First-principles data

We ran harmonic transition-state theory on RPBE//rev-vdW-DF2 on the reaction CH3CHCHC* → CH3CCHC* + H* on Ru(10-15) and found that its log10 k_fwd (s⁻¹) at 200 °C is 10.3, its log10 k_fwd (s⁻¹) at 300 °C is 10.8, its log10 k_fwd (s⁻¹) at 400 °C is 11.1 and its log10 of the reverse rate coefficient in s⁻¹ per surface site at 300 °C, for unit coverages of the reacting species is 6.9. We ran HSE06 on r2SCAN geometries on an O atom (bonded to 1 Ga and 2 Zn at 1.79 to 1.94 Å) in am-InGaZnO4 (non-defective cell, melt-quench realization 8) (remark: such values missed their lab check; a learned potential made the glass; the sign means little, as η is near 1) and found that its ¹⁷O quadrupolar coupling constant C_Q is -3.15 MHz.